Compound & Space group & Case & Functional & Remark & Result \\
\hline
Fe7C3 & Pnma & dilute Bi solute & r2SCAN meta-GGA & it replaces Fe & dissolution energy at saturation 4.90 eV; solute misfit volume 16.5 Å³ per solute atom \\
Cr1 Ge1 Nb1 & No. 189 & As at infinite dilution & r2SCAN meta-GGA & it replaces Ge & dissolution energy at saturation 0.29 eV; solute misfit volume 0.4 Å³ per solute atom \\
Ge6 Hf1 Mn6 & No. 191 & Ta at infinite dilution & r2SCAN meta-GGA & it replaces Hf & dissolution energy at saturation 0.57 eV; solute misfit volume -2.1 Å³ per solute atom \\
Ce1 Zn3 & No. 62 & Sr at infinite dilution & r2SCAN meta-GGA & it replaces Ce & dissolution energy at saturation 0.30 eV; solute misfit volume 6.1 Å³ per solute atom \\
Mn$_{3}$SnN antiperovskite & - & dilute O-on-N substitution ($\mathrm{O_{N}}$) & r2SCAN meta-GGA & - & dissolution energy at saturation 1.08 eV; solute misfit volume 8.5 Å³ per solute atom \\
Bi1 Ni1 & No. 63 & Al at infinite dilution & r2SCAN meta-GGA & it replaces Bi & dissolution energy at saturation 1.29 eV; solute misfit volume -8.9 Å³ per solute atom \\
Zr3Al3C5 & P63/mmc & dilute S solute & r2SCAN meta-GGA & it replaces C & dissolution energy at saturation 1.36 eV; solute misfit volume 10.1 Å³ per solute atom \\
rock-salt HfN & Fm-3m & dilute Ca solute on Hf's site & r2SCAN meta-GGA & - & dissolution energy at saturation 0.18 eV; solute misfit volume 3.4 Å³ per solute atom \\
B20 CoSi & P213 & dilute Ca solute & r2SCAN meta-GGA & it replaces Si & dissolution energy at saturation 3.96 eV; solute misfit volume 13.2 Å³ per solute atom \\
β-MoTe$_{2}$ & - & Ca at infinite dilution & r2SCAN+rVV10 & it replaces Mo & dissolution energy at saturation 2.72 eV; solute misfit volume 13.2 Å³ per solute atom \\
B2 RhAl & No. 221 & Sn at infinite dilution & r2SCAN meta-GGA & it replaces Al & dissolution energy at saturation 1.10 eV; solute misfit volume 8.0 Å³ per solute atom \\
Co1 Ge1 Mn2 & No. 44 & Ca at infinite dilution & r2SCAN meta-GGA & it replaces Mn & dissolution energy at saturation 3.24 eV; solute misfit volume 15.2 Å³ per solute atom \\
LaRh2Ge2 & I4/mmm & dilute Fe solute & r2SCAN meta-GGA & it replaces Rh & dissolution energy at saturation 0.32 eV; solute misfit volume -0.2 Å³ per solute atom; solute magnetic moment 2.4 μB \\
Mn1 Pt1 & No. 123 & Ga at infinite dilution & r2SCAN meta-GGA & it replaces Mn & dissolution energy at saturation 0.34 eV; solute misfit volume 0.6 Å³ per solute atom \\
YB4 & P4/mbm & dilute Si solute & r2SCAN meta-GGA & it replaces B & dissolution energy at saturation 0.86 eV; solute misfit volume 10.8 Å³ per solute atom \\
Fe1 Ni8 & No. 139 & Sb at infinite dilution & r2SCAN meta-GGA & it replaces Fe & dissolution energy at saturation 0.72 eV; solute misfit volume 7.7 Å³ per solute atom \\
Co1 In3 Y8 & No. 186 & Ga at infinite dilution & r2SCAN meta-GGA & it replaces In & dissolution energy at saturation 0.08 eV; solute misfit volume -8.2 Å³ per solute atom \\
In2 O1 Sc6 & No. 225 & Nb at infinite dilution & r2SCAN meta-GGA & it replaces In & dissolution energy at saturation 0.47 eV; solute misfit volume 1.1 Å³ per solute atom; solute magnetic moment -0.4 μB \\
stannite Cu$_{2}$HgSnSe$_{4}$ & No. 121 & dilute N-on-Se substitution ($\mathrm{N_{Se}}$) & r2SCAN meta-GGA & - & dissolution energy at saturation 1.98 eV; solute misfit volume -27.4 Å³ per solute atom \\
Al2 Ge2 Sr3 & No. 71 & Sb at infinite dilution & r2SCAN meta-GGA & it replaces Ge & dissolution energy at saturation 0.66 eV; solute misfit volume 8.5 Å³ per solute atom \\
Ti1 W7 & No. 229 & Ta at infinite dilution & r2SCAN meta-GGA & it replaces Ti & dissolution energy at saturation -0.07 eV; solute misfit volume 2.3 Å³ per solute atom \\
2H-NbSe$_{2}$ & - & dilute B-on-Se substitution ($\mathrm{B_{Se}}$) & r2SCAN+rVV10 & - & dissolution energy at saturation 2.90 eV; solute misfit volume 0.0 Å³ per solute atom \\
N1 Ti3 Zn1 & No. 221 & Te at infinite dilution & r2SCAN meta-GGA & it replaces Zn & dissolution energy at saturation 2.14 eV; solute misfit volume 4.6 Å³ per solute atom \\
Hf1 N8 Ti7 & No. 225 & V at infinite dilution & r2SCAN meta-GGA & it replaces Hf & dissolution energy at saturation -0.17 eV; solute misfit volume -5.2 Å³ per solute atom; solute magnetic moment 1.4 μB \\